crystal & symmetry & case & method & remark & result \\
\hline
GaTlCs6Sb4 & P21/m & temperature: 300, mass of: Ga, mass: 204.4 & Boltzmann equation in r2SCAN, with Ga's mass set to 204.4 & - & orientation-averaged phonon thermal conductivity at 300 K from the Boltzmann transport equation using r²SCAN and a modified mass for one element 0.18 W/(m·K); r2SCAN Boltzmann-transport lattice thermal conductivity κ_l along the best-conducting direction at 300 K after mass substitution on one element 0.21 W/(m·K); κ_lat along the lowest-conductivity axis (T = 300 K, BTE, r²SCAN, mass of one atomic species changed) 0.12 W/(m·K); κ_L,max/κ_L,min at 300 K (r²SCAN, BTE, mass of one element modified) 1.79; isotopically pure average lattice thermal conductivity at 300 K (r2SCAN, BTE, one element's mass changed) 0.18 W/(m·K); mean fractional linewidth ⟨Γ/ω⟩ at T = 300 K from the phonon BTE (r2SCAN, one element assigned a different mass) 7.70 % \\
SrCs3SiS4Br & P21/c & temperature: 300, mass of: Br, mass: 126.9 & Boltzmann equation in r2SCAN, with Br's mass set to 126.9 & - & orientation-averaged phonon thermal conductivity at 300 K from the Boltzmann transport equation using r²SCAN and a modified mass for one element 0.22 W/(m·K); r2SCAN Boltzmann-transport lattice thermal conductivity κ_l along the best-conducting direction at 300 K after mass substitution on one element 0.25 W/(m·K); κ_lat along the lowest-conductivity axis (T = 300 K, BTE, r²SCAN, mass of one atomic species changed) 0.16 W/(m·K); κ_L,max/κ_L,min at 300 K (r²SCAN, BTE, mass of one element modified) 1.53; isotopically pure average lattice thermal conductivity at 300 K (r2SCAN, BTE, one element's mass changed) 0.22 W/(m·K); mean fractional linewidth ⟨Γ/ω⟩ at T = 300 K from the phonon BTE (r2SCAN, one element assigned a different mass) 7.94 % \\
KPb4LaSe6 & I41/amd & temperature: 300, mass of: K, mass: 204.4 & Boltzmann equation in r2SCAN+rVV10, with K's mass set to 204.4 & - & orientation-averaged phonon thermal conductivity at 300 K from the Boltzmann transport equation using r²SCAN and a modified mass for one element 1.22 W/(m·K); r2SCAN Boltzmann-transport lattice thermal conductivity κ_l along the best-conducting direction at 300 K after mass substitution on one element 1.37 W/(m·K); κ_lat along the lowest-conductivity axis (T = 300 K, BTE, r²SCAN, mass of one atomic species changed) 0.93 W/(m·K); κ_L,max/κ_L,min at 300 K (r²SCAN, BTE, mass of one element modified) 1.48; isotopically pure average lattice thermal conductivity at 300 K (r2SCAN, BTE, one element's mass changed) 1.23 W/(m·K); mean fractional linewidth ⟨Γ/ω⟩ at T = 300 K from the phonon BTE (r2SCAN, one element assigned a different mass) 7.22 % \\
HfSiO4 & I41/amd & temperature: 300, mass of: Hf, mass: 18.0 & Boltzmann equation in r2SCAN, with Hf's mass set to 18 & - & orientation-averaged phonon thermal conductivity at 300 K from the Boltzmann transport equation using r²SCAN and a modified mass for one element 32.65 W/(m·K); r2SCAN Boltzmann-transport lattice thermal conductivity κ_l along the best-conducting direction at 300 K after mass substitution on one element 35.69 W/(m·K); κ_lat along the lowest-conductivity axis (T = 300 K, BTE, r²SCAN, mass of one atomic species changed) 31.13 W/(m·K); κ_L,max/κ_L,min at 300 K (r²SCAN, BTE, mass of one element modified) 1.15; isotopically pure average lattice thermal conductivity at 300 K (r2SCAN, BTE, one element's mass changed) 32.80 W/(m·K); mean fractional linewidth ⟨Γ/ω⟩ at T = 300 K from the phonon BTE (r2SCAN, one element assigned a different mass) 0.85 % \\
PtS & P42/mmc & temperature: 300, mass of: S, mass: 79.0 & Boltzmann equation in r2SCAN, with S's mass set to 79 & - & orientation-averaged phonon thermal conductivity at 300 K from the Boltzmann transport equation using r²SCAN and a modified mass for one element 52.80 W/(m·K); r2SCAN Boltzmann-transport lattice thermal conductivity κ_l along the best-conducting direction at 300 K after mass substitution on one element 53.77 W/(m·K); κ_lat along the lowest-conductivity axis (T = 300 K, BTE, r²SCAN, mass of one atomic species changed) 50.87 W/(m·K); κ_L,max/κ_L,min at 300 K (r²SCAN, BTE, mass of one element modified) 1.06; isotopically pure average lattice thermal conductivity at 300 K (r2SCAN, BTE, one element's mass changed) 53.84 W/(m·K); mean fractional linewidth ⟨Γ/ω⟩ at T = 300 K from the phonon BTE (r2SCAN, one element assigned a different mass) 0.28 % \\
Co2MgO4 & Fd-3m & temperature: 300, mass of: Mg, mass: 65.4 & Boltzmann equation in r2SCAN, with Mg's mass set to 65.4 & - & orientation-averaged phonon thermal conductivity at 300 K from the Boltzmann transport equation using r²SCAN and a modified mass for one element 50.93 W/(m·K); r2SCAN Boltzmann-transport lattice thermal conductivity κ_l along the best-conducting direction at 300 K after mass substitution on one element 50.93 W/(m·K); κ_lat along the lowest-conductivity axis (T = 300 K, BTE, r²SCAN, mass of one atomic species changed) 50.93 W/(m·K); κ_L,max/κ_L,min at 300 K (r²SCAN, BTE, mass of one element modified) 1.00; isotopically pure average lattice thermal conductivity at 300 K (r2SCAN, BTE, one element's mass changed) 53.93 W/(m·K); mean fractional linewidth ⟨Γ/ω⟩ at T = 300 K from the phonon BTE (r2SCAN, one element assigned a different mass) 0.32 % \\
BiSrCs & P4/nmm & temperature: 300, mass of: Cs, mass: 39.1 & Boltzmann equation in r2SCAN, with Cs's mass set to 39.1 & - & orientation-averaged phonon thermal conductivity at 300 K from the Boltzmann transport equation using r²SCAN and a modified mass for one element 0.94 W/(m·K); r2SCAN Boltzmann-transport lattice thermal conductivity κ_l along the best-conducting direction at 300 K after mass substitution on one element 1.13 W/(m·K); κ_lat along the lowest-conductivity axis (T = 300 K, BTE, r²SCAN, mass of one atomic species changed) 0.56 W/(m·K); κ_L,max/κ_L,min at 300 K (r²SCAN, BTE, mass of one element modified) 2.02; isotopically pure average lattice thermal conductivity at 300 K (r2SCAN, BTE, one element's mass changed) 0.94 W/(m·K); mean fractional linewidth ⟨Γ/ω⟩ at T = 300 K from the phonon BTE (r2SCAN, one element assigned a different mass) 4.06 % \\
half-Heusler BiNiY & - & temperature: 300, mass of: Bi, mass: 121.8 & Boltzmann equation in r2SCAN, with Bi's mass set to 121.8 & - & orientation-averaged phonon thermal conductivity at 300 K from the Boltzmann transport equation using r²SCAN and a modified mass for one element 10.35 W/(m·K); r2SCAN Boltzmann-transport lattice thermal conductivity κ_l along the best-conducting direction at 300 K after mass substitution on one element 10.35 W/(m·K); κ_lat along the lowest-conductivity axis (T = 300 K, BTE, r²SCAN, mass of one atomic species changed) 10.35 W/(m·K); κ_L,max/κ_L,min at 300 K (r²SCAN, BTE, mass of one element modified) 1.00; isotopically pure average lattice thermal conductivity at 300 K (r2SCAN, BTE, one element's mass changed) 10.60 W/(m·K); mean fractional linewidth ⟨Γ/ω⟩ at T = 300 K from the phonon BTE (r2SCAN, one element assigned a different mass) 0.70 % \\
NiBiPb6TlSi6O21 & R3c & temperature: 300, mass of: Tl, mass: 39.0 & Boltzmann equation in r2SCAN, with Tl's mass set to 39 & without scattering by spins & orientation-averaged phonon thermal conductivity at 300 K from the Boltzmann transport equation using r²SCAN and a modified mass for one element 0.70 W/(m·K); r2SCAN Boltzmann-transport lattice thermal conductivity κ_l along the best-conducting direction at 300 K after mass substitution on one element 0.91 W/(m·K); κ_lat along the lowest-conductivity axis (T = 300 K, BTE, r²SCAN, mass of one atomic species changed) 0.60 W/(m·K); κ_L,max/κ_L,min at 300 K (r²SCAN, BTE, mass of one element modified) 1.51; isotopically pure average lattice thermal conductivity at 300 K (r2SCAN, BTE, one element's mass changed) 0.71 W/(m·K); κ_L along a at 300 K (BTE, r2SCAN, one element's mass modified) 0.60 W/(m·K) \\
BeMgTeS & R3m & temperature: 300, mass of: S, mass: 127.6 & Boltzmann equation in r2SCAN+rVV10, with S's mass set to 127.6 & - & orientation-averaged phonon thermal conductivity at 300 K from the Boltzmann transport equation using r²SCAN and a modified mass for one element 30.37 W/(m·K); r2SCAN Boltzmann-transport lattice thermal conductivity κ_l along the best-conducting direction at 300 K after mass substitution on one element 34.31 W/(m·K); κ_lat along the lowest-conductivity axis (T = 300 K, BTE, r²SCAN, mass of one atomic species changed) 22.49 W/(m·K); κ_L,max/κ_L,min at 300 K (r²SCAN, BTE, mass of one element modified) 1.53; isotopically pure average lattice thermal conductivity at 300 K (r2SCAN, BTE, one element's mass changed) 34.55 W/(m·K); mean fractional linewidth ⟨Γ/ω⟩ at T = 300 K from the phonon BTE (r2SCAN, one element assigned a different mass) 0.44 % \\
Ce2Ta3Nb3S12 & R32 & temperature: 300, mass of: Nb, mass: 50.9 & Boltzmann equation in r2SCAN, with Nb's mass set to 50.9 & without scattering by spins & orientation-averaged phonon thermal conductivity at 300 K from the Boltzmann transport equation using r²SCAN and a modified mass for one element 10.55 W/(m·K); r2SCAN Boltzmann-transport lattice thermal conductivity κ_l along the best-conducting direction at 300 K after mass substitution on one element 14.02 W/(m·K); κ_lat along the lowest-conductivity axis (T = 300 K, BTE, r²SCAN, mass of one atomic species changed) 3.61 W/(m·K); κ_L,max/κ_L,min at 300 K (r²SCAN, BTE, mass of one element modified) 3.88; isotopically pure average lattice thermal conductivity at 300 K (r2SCAN, BTE, one element's mass changed) 10.76 W/(m·K); κ_L along a at 300 K (BTE, r2SCAN, one element's mass modified) 14.02 W/(m·K) \\
delafossite CuAlO2 & R-3m & temperature: 300, mass of: Cu, mass: 6.9 & Boltzmann equation in r2SCAN, with Cu's mass set to 6.9 & - & orientation-averaged phonon thermal conductivity at 300 K from the Boltzmann transport equation using r²SCAN and a modified mass for one element 62.45 W/(m·K); r2SCAN Boltzmann-transport lattice thermal conductivity κ_l along the best-conducting direction at 300 K after mass substitution on one element 70.52 W/(m·K); κ_lat along the lowest-conductivity axis (T = 300 K, BTE, r²SCAN, mass of one atomic species changed) 58.41 W/(m·K); κ_L,max/κ_L,min at 300 K (r²SCAN, BTE, mass of one element modified) 1.21; isotopically pure average lattice thermal conductivity at 300 K (r2SCAN, BTE, one element's mass changed) 62.87 W/(m·K); mean fractional linewidth ⟨Γ/ω⟩ at T = 300 K from the phonon BTE (r2SCAN, one element assigned a different mass) 0.69 % \\
Sn2HgMgP4 & I-4 & temperature: 300, mass of: Hg, mass: 24.3 & Boltzmann equation in r2SCAN+rVV10, with Hg's mass set to 24.3 & - & orientation-averaged phonon thermal conductivity at 300 K from the Boltzmann transport equation using r²SCAN and a modified mass for one element 11.17 W/(m·K); r2SCAN Boltzmann-transport lattice thermal conductivity κ_l along the best-conducting direction at 300 K after mass substitution on one element 11.33 W/(m·K); κ_lat along the lowest-conductivity axis (T = 300 K, BTE, r²SCAN, mass of one atomic species changed) 11.10 W/(m·K); κ_L,max/κ_L,min at 300 K (r²SCAN, BTE, mass of one element modified) 1.02; isotopically pure average lattice thermal conductivity at 300 K (r2SCAN, BTE, one element's mass changed) 11.55 W/(m·K); mean fractional linewidth ⟨Γ/ω⟩ at T = 300 K from the phonon BTE (r2SCAN, one element assigned a different mass) 1.51 % \\
RbB2AsO6 & Pna21 & temperature: 300, mass of: As, mass: 31.0 & Boltzmann equation in r2SCAN, with As's mass set to 31 & - & orientation-averaged phonon thermal conductivity at 300 K from the Boltzmann transport equation using r²SCAN and a modified mass for one element 1.32 W/(m·K); r2SCAN Boltzmann-transport lattice thermal conductivity κ_l along the best-conducting direction at 300 K after mass substitution on one element 2.29 W/(m·K); κ_lat along the lowest-conductivity axis (T = 300 K, BTE, r²SCAN, mass of one atomic species changed) 0.31 W/(m·K); κ_L,max/κ_L,min at 300 K (r²SCAN, BTE, mass of one element modified) 7.44; isotopically pure average lattice thermal conductivity at 300 K (r2SCAN, BTE, one element's mass changed) 1.37 W/(m·K); mean fractional linewidth ⟨Γ/ω⟩ at T = 300 K from the phonon BTE (r2SCAN, one element assigned a different mass) 4.95 % \\
Cd4Hg2Rb2Te7 & P42nm & temperature: 300, mass of: Rb, mass: 132.9 & Boltzmann equation in r2SCAN, with Rb's mass set to 132.9 & - & orientation-averaged phonon thermal conductivity at 300 K from the Boltzmann transport equation using r²SCAN and a modified mass for one element 0.29 W/(m·K); r2SCAN Boltzmann-transport lattice thermal conductivity κ_l along the best-conducting direction at 300 K after mass substitution on one element 0.42 W/(m·K); κ_lat along the lowest-conductivity axis (T = 300 K, BTE, r²SCAN, mass of one atomic species changed) 0.22 W/(m·K); κ_L,max/κ_L,min at 300 K (r²SCAN, BTE, mass of one element modified) 1.90; isotopically pure average lattice thermal conductivity at 300 K (r2SCAN, BTE, one element's mass changed) 0.29 W/(m·K); mean fractional linewidth ⟨Γ/ω⟩ at T = 300 K from the phonon BTE (r2SCAN, one element assigned a different mass) 7.31 % \\
GeSi3C4 & I-42m & temperature: 300, grain: 20, mass of: Ge, mass: 28.1 & Boltzmann equation in r2SCAN, with Ge's mass set to 28.1 & - & orientation-averaged phonon thermal conductivity at 300 K from the Boltzmann transport equation using r²SCAN and a modified mass for one element 360.73 W/(m·K); r2SCAN Boltzmann-transport lattice thermal conductivity κ_l along the best-conducting direction at 300 K after mass substitution on one element 372.56 W/(m·K); κ_lat along the lowest-conductivity axis (T = 300 K, BTE, r²SCAN, mass of one atomic species changed) 337.07 W/(m·K); κ_L,max/κ_L,min at 300 K (r²SCAN, BTE, mass of one element modified) 1.11; isotopically pure average lattice thermal conductivity at 300 K (r2SCAN, BTE, one element's mass changed) 426.61 W/(m·K); mean fractional linewidth ⟨Γ/ω⟩ at T = 300 K from the phonon BTE (r2SCAN, one element assigned a different mass) 0.13 % \\